Calculations on interstitial O near the interface of amorphous Al2O3 on amorphous InGa3Zn2O8 (0.9 Å into the amorphous InGa3Zn2O8 from interface 2, bonded to 1 Al + 1 Ga + 1 O at charge +2, bonded to 1 Ga + 1 In + 1 Zn at charge -2) with HSE06 (remark: one site in one model; a metastable level; the glass itself may hold the carrier; includes a wider rearrangement of the stack; the defect moves or rebonds away from this site; not converged with the cell's size; its depth differs with its charge; this method missed its lab check) yield an E(0/-1) − E<sub>V</sub>, with E<sub>V</sub> of amorphous InGa<sub>3</sub>Zn<sub>2</sub>O<sub>8</sub> of 2.04 eV, a (0/-1) charge transition level below the CBM of amorphous InGa<sub>3</sub>Zn<sub>2</sub>O<sub>8</sub> of 0.82 eV, an E(0/-1) − E<sub>V</sub>, with E<sub>V</sub> of amorphous Al<sub>2</sub>O<sub>3</sub> of 1.66 eV and a (0/-1) charge transition level below the CBM of amorphous Al<sub>2</sub>O<sub>3</sub> of 3.78 eV.
With HISS, we obtain for vacant O site near the boundary between non-crystalline HfO<sub>2</sub> and non-crystalline InGa<sub>3</sub>Zn<sub>2</sub>O<sub>8</sub> (0.1 Å from interface 2 in a-HfO<sub>2</sub>, coordinated by 2 Hf, 1 In and 1 Zn) (remark: one site in one model; a metastable level in HSE06; not converged with the cell's size; the same calculation in HSE06 missed its lab check) an E(+1/0) − E<sub>V</sub>, with E<sub>V</sub> of amorphous InGa<sub>3</sub>Zn<sub>2</sub>O<sub>8</sub> of 3.24 eV.